Computed values

substitutional Hf_Zr defect at the (010) 180° domain wall of Pca2_1 Hf₀.₅Zr₀.₅O₂, Pbca-like DW, reversed tetragonal mode, in-register polar layers, c-layered cations, q = 0, defect at nonpolar parent position (0.5, 0, 0.5), ADW = 53 Å² per defect / r2SCAN+rVV10 / shortest bond length of Hf at its most favorable position at the domain wall 2.03 Å / Bader partial charge of the hafnium atom at its most favorable site at the domain wall 2.73 e / smallest Hf bond length, lower-energy domain 2.03 Å / QTAIM (Bader) net charge of Hf in its favored domain 2.73 e